Calculated properties

## ZrPt3S3Se5 [#6]
HSE06+D3(BJ) results
calculated largest E_g near the Fermi energy: 0.410 eV
calculated energy gap between occupied and unoccupied states: 0.410 eV

## ordered Ba0.25Sr0.75ZrO3 [#6]
DFT-HSE06 results
calculated largest E_g near the Fermi energy: 5.145 eV
calculated energy gap between occupied and unoccupied states: 5.145 eV

## Ba2TlNbO6 [R-3]
DD-RSH-CAM results
calculated largest E_g near the Fermi energy: 4.588 eV
calculated energy gap between occupied and unoccupied states: 4.588 eV

## LiCuAl2Se4 [#82], Pb-for-Li substitution, 1 in 8
DFT-HSE06 results
calculated largest E_g near the Fermi energy: 2.651 eV
calculated energy gap between occupied and unoccupied states: 0.000 eV

## Ba3Fe3Si2TaO14 [P321], neutral Ba vacancy, 46-atom cell
DD-r2SCANH results
remark: not the ground state
calculated largest E_g near the Fermi energy: 2.433 eV
calculated energy gap between occupied and unoccupied states: 2.433 eV
total magnetization of the cell: 28 μ_B
maximum spin magnetic moment on a single atom: 4.055 μ_B

## La2OS2 [#72], neutral S vacancy, 30-atom cell
DSH results
remark: doubtful: the moment doesn't fit the electron count, so bands are partly filled on this k-mesh
calculated largest E_g near the Fermi energy: 1.940 eV
calculated energy gap between occupied and unoccupied states: 0.000 eV
total magnetization of the cell: 1.5 μ_B
maximum spin magnetic moment on a single atom: 0.079 μ_B

## BaScCuTe3 [#11], Se-for-Te substitution (next to 3 Sc), 1 in 18
DFT-HSE06 results
calculated largest E_g near the Fermi energy: 0.848 eV
calculated energy gap between occupied and unoccupied states: 0.848 eV

## GeS2O8 [#12], Cl-for-O substitution (site 3 of 3), 1 in 24
BLYP+D3 results
calculated largest E_g near the Fermi energy: 2.082 eV
calculated energy gap between occupied and unoccupied states: 0.392 eV

## ordered RbAsS0.5Se1.5 [#1], Ge-for-As substitution (site 1 of 2), 1 in 8
DFT-HSE06 results
calculated largest E_g near the Fermi energy: 1.125 eV
calculated energy gap between occupied and unoccupied states: 1.125 eV
total magnetization of the cell: 1 μ_B
maximum spin magnetic moment on a single atom: 0.189 μ_B

## Mg3ZnGe2O8 [R-3m]
evGW0@r2SCAN results
calculated largest E_g near the Fermi energy: 5.518 eV
calculated energy gap between occupied and unoccupied states: 5.518 eV

## ordered Mg0.4Cd0.4Zn0.2S [#44], Te-for-S substitution (site 5 of 5), 1 in 15
DFT-HSE06 results
calculated largest E_g near the Fermi energy: 2.788 eV
calculated energy gap between occupied and unoccupied states: 2.788 eV

## NaAlP2S6 [#43], neutral Al vacancy, 40-atom cell
B3PW91 results
calculated largest E_g near the Fermi energy: 1.853 eV
calculated energy gap between occupied and unoccupied states: 1.292 eV
total magnetization of the cell: 1 μ_B
maximum spin magnetic moment on a single atom: 0.202 μ_B